According to r2SCAN+SOC, a neutral C vacancy (site 2 of 4) in HfTi5C3 (C2/m) (36-atom cell, from the pure elements) (remark: doubtful: it includes the strain energy of another functional's geometry) has an E_form of 2.71 eV. According to r2SCAN meta-GGA, the neutral nitrogen vacancy (site 2 of 3) in orthorhombic WMnCa2N4 (Pmn2_1) (32-atom cell, from the pure elements) has an E_form of 3.22 eV. At the HSE06 hybrid DFT level, a neutral Ag vacancy in NaY2AgSe4 (P2/m) (32-atom cell, from the pure elements) (remark: doubtful: it includes the strain energy of another functional's geometry) shows an E_form of 1.29 eV. At the MACE-MPA-0 (machine-learned potential) level, the neutral tin vacancy in orthorhombic SnBa3S4 (Pmm2) (32-atom cell, from the pure elements) shows an E_form of 0.53 eV. At the r2SCAN meta-GGA level, the neutral chlorine vacancy (site 1 of 2) in monoclinic Rb4HCl2Br (P2/m) (32-atom cell, from the pure elements) shows an E_form of 4.80 eV. According to PET-MAD-S 1.6 (machine-learned potential), a neutral Ba interstitial in Ba2Pt6AlP (R-3m) (30-atom cell, from the pure elements) has an E_form of 2.43 eV. According to MS0, a neutral Al vacancy in TiNbAl2 (P4/mmm) (32-atom cell, from the pure elements) (remark: doubtful: it includes the strain energy of another functional's geometry) has an E_form of 2.91 eV. According to r2SCAN meta-GGA, a neutral O vacancy (site 1 of 3) in BaSrAl4O8 (Imm2) (28-atom cell, from the pure elements) has an E_form of 6.68 eV. At the PET-MAD-S 1.6 (machine-learned potential) level, the neutral tellurium vacancy in tetragonal Pd5MgTe (P4/mmm) (28-atom cell, from the pure elements) shows an E_form of 3.28 eV. According to r2SCAN meta-GGA, the neutral arsenic vacancy (4-fold site) in tetragonal Cu4AgCa2As3 (P-4m2) (30-atom cell, from the pure elements) has an E_form of 2.32 eV. At the DFT (PBEsol) level, a neutral zinc antisite on the aluminum site (site 2 of 2) in monoclinic Al4ZnGeN6 (Cm) (36-atom cell, from the pure elements) shows an E_form of 4.34 eV. At the DFT (PBEsol) level, a neutral germanium antisite on the silicon site (site 1 of 5) in monoclinic Ge7Si5 (Pm) (24-atom cell, Ge-rich) shows an E_form of 0.02 eV. At the DFT (PBEsol) level, the neutral indium vacancy (next to 4 Se) in tetragonal In5CuS4Se4 (P-42m) (28-atom cell, from the pure elements) (remark: doubtful) shows an E_form of 3.18 eV. At the HSE06 hybrid DFT level, a neutral gallium antisite on the aluminum site in monoclinic AlGa2As3 (P2_1) (72-atom cell, from the pure elements) (remark: doubtful: it includes the strain energy of another functional's geometry) shows an E_form of 0.32 eV. According to DFT (PBEsol), the neutral magnesium vacancy in orthorhombic AuPt5Mg2 (Pbam) (32-atom cell, from the pure elements) has an E_form of 3.42 eV. According to BEEF-vdW, a neutral zinc antisite on the arsenic site in tetragonal ZnGdAsO (P4/nmm) (32-atom cell, from the pure elements) (remark: doubtful: it includes the strain energy of another functional's geometry) has an E_form of 2.06 eV. According to HSE06 hybrid DFT, the neutral zinc vacancy in orthorhombic ZnCd2MgTe4 (Pmm2) (32-atom cell, from the pure elements) (remark: doubtful: it includes the strain energy of another functional's geometry) has an E_form of 3.42 eV. According to HSE06 hybrid DFT, the neutral germanium vacancy (site 2 of 7) in trigonal Sn3Ge7Si2 (P3m1) (36-atom cell, from the pure elements) (remark: doubtful: it includes the strain energy of another functional's geometry) has an E_form of 2.71 eV. At the r2SCAN meta-GGA level, the neutral oxygen interstitial in hexagonal Ti3SiN2 (P6_3/mmc) (48-atom cell, from the pure elements) shows an E_form of -2.35 eV. At the HSE06 hybrid DFT level, a neutral nickel antisite on the copper site (site 2 of 2) in tetragonal Cu3NiSc4 (P4/mmm) (32-atom cell, from the pure elements) (remark: doubtful: it includes the strain energy of another functional's geometry) shows an E_form of -0.48 eV. At the r2SCAN meta-GGA level, a neutral Ag vacancy (site 1 of 5) in Ag12CuIn3 (P4/mmm) (32-atom cell, from the pure elements) shows an E_form of 0.63 eV. According to DFT (PBEsol), the neutral zirconium vacancy (next to 1 Ga, 12 Mn and 3 Zr) in trigonal GaMn8Zr3 (P3m1) (36-atom cell, from the pure elements) has an E_form of 3.79 eV. At the rVV10 level, a neutral lithium interstitial in trigonal PdLi2Br6 (P-31m) (27-atom cell, from the pure elements) shows an E_form of -2.60 eV. According to DFT-LDA, a neutral silicon antisite on the palladium site (11-fold site) in tetragonal Pd5YSi (P4/mmm) (28-atom cell, from the pure elements) (remark: doubtful: it includes the strain energy of another functional's geometry) has an E_form of 1.54 eV. According to r2SCAN meta-GGA, the neutral titanium vacancy (next to 8 Ti and 6 W) in orthorhombic WTi (Pmmn) (32-atom cell, Ti-rich) has an E_form of 2.63 eV. According to MACE-MPA-0 (machine-learned potential), the neutral phosphorus vacancy (site 2 of 5) in monoclinic Al3GaInP5 (Cm) (30-atom cell, from the pure elements) has an E_form of 3.62 eV. At the DFT (PBEsol) level, the neutral aluminum vacancy (8-fold site) in orthorhombic Al3Fe2Ca (Cmcm) (24-atom cell, from the pure elements) shows an E_form of 2.70 eV. At the r2SCAN+SOC level, the neutral silver vacancy (site 3 of 3) in tetragonal Ag3MgCa4 (P4/mmm) (32-atom cell, from the pure elements) (remark: doubtful: it includes the strain energy of another functional's geometry) shows an E_form of 0.67 eV. At the DFT (PBEsol) level, a neutral C-on-Au antisite in Ta4AuC2P (P-6m2) (32-atom cell, from the pure elements) shows an E_form of 3.34 eV. At the r2SCAN meta-GGA level, the neutral gallium vacancy (site 2 of 5) in tetragonal Ga7Ca2Ge (P-4m2) (30-atom cell, from the pure elements) (remark: doubtful) shows an E_form of 0.51 eV. According to PET-OMat-S+D3(BJ) (machine-learned potential), the neutral lithium interstitial in trigonal CdAg3RbC6N6 (P312) (34-atom cell, from the pure elements) has an E_form of -1.47 eV. At the HSE06 hybrid DFT level, the neutral oxygen interstitial in tetragonal Al7As5Sb2 (I-4m2) (28-atom cell, from the pure elements) (remark: doubtful: it includes the strain energy of another functional's geometry) shows an E_form of -1.88 eV.